Computed values

At the DFT (PBEsol) level, NaTbSe2 in R-3m, No. 166 shows a net magnetic moment μ of 1.50 μB/atom.
At the MGGAC level, RuI3 in P-31m shows a net magnetic moment μ of 0.25 μB/atom.
According to DFT (PBEsol), the ErTiGe(100) surface in P4/nmm, No. 129 (4.0 Å thick layer) has a net magnetic moment μ of 1.17 μB/atom.
At the r2SCAN meta-GGA level, the (11-20) surface of MnRh3Ga2 in P-3m1 (8.5 Å film) shows a net magnetic moment μ of 0.79 μB/atom.
At the WC level, the L10 CoNi(110) surface in P4/mmm, No. 123 (8.6 Å thick layer) shows a net magnetic moment μ of 1.22 μB/atom.
At the rev-vdW-DF2 level, FeIr2Rh in Pmm2, No. 25 (remark: not the ground state) shows a net magnetic moment μ of 0.53 μB/atom.
At the MS0 level, manganese disilicide (MnSi2) in I4/mmm, No. 139 shows a net magnetic moment μ of 0.32 μB/atom.
At the HSE06+D3(BJ) level, a two-dimensional structure of Ti2VSe6 in C2/m, No. 12 (1 ML) shows a net magnetic moment μ of 0.18 μB/atom.
According to BEEF-vdW, Co4PdPt3 in Cm, No. 8 has a net magnetic moment μ of 1.13 μB/atom.
At the DFT-LDA level, the FePd2Cu(110) surface in P4/mmm, No. 123 (7.7 Å thick layer) shows a net magnetic moment μ of 0.89 μB/atom.
According to DFT (PBEsol), Cd4LaGd3Pd8 in Pm-3m, No. 221 has a net magnetic moment μ of 1.34 μB/atom.
At the LDA+SOC level, a (0001) surface slab of iron (Fe) (≈8 Å thick, Fe → Ni substitution at the outermost Fe sites) shows a net magnetic moment μ of 1.40 μB/atom.
According to r2SCAN meta-GGA, the YMn2Ge2(100) surface in I4/mmm, No. 139 (7.8 Å thick layer) has a net magnetic moment μ of 1.46 μB/atom.
According to DFT (PBEsol), Tm2Ni2Al in Immm, No. 71 has a net magnetic moment μ of 0.52 μB/atom.
According to HSE06 hybrid DFT, RhCo3Ni2Al6 in C2/m, No. 12 has a net magnetic moment μ of 0.31 μB/atom.
According to DFT (PBEsol), the (11-20) surface of FeCo6Pd in P3m1 (3.8 Å film) has a net magnetic moment μ of 1.79 μB/atom.
According to DFT (PBEsol), the Zr3Fe(110) surface in P4/mmm, No. 123 (6.8 Å thick layer) (remark: doubtful) has a net magnetic moment μ of 0.09 μB/atom.
At the rev-vdW-DF2+U level, the FeGeOS(010) surface in P2_12_12_1, No. 19 (7.2 Å thick layer) shows a net magnetic moment μ of 0.89 μB/atom.
According to OFR2, RbTmO2 in R-3m, No. 166 has a net magnetic moment μ of 0.50 μB/atom.
According to r2SCAN meta-GGA, the (001) surface of Fe5Ni6Ge in Immm (15.7 Å film) has a net magnetic moment μ of 1.51 μB/atom.
According to HSEsol, Ni5Ge in Cmme, No. 67 has a net magnetic moment μ of 0.48 μB/atom.
At the DFT (PBEsol) level, the CeAgSi2(001) surface in Cmcm, No. 63 (4.1 Å thick layer) shows a net magnetic moment μ of 0.14 μB/atom.
According to DFT-LDA, a two-dimensional structure of Ta2CrS5Se in Cm, No. 8 (2-layer slab) has a net magnetic moment μ of 0.21 μB/atom.
At the DFT (PBEsol) level, Ni6Co5Pt in Pm, No. 6 shows a net magnetic moment μ of 1.04 μB/atom.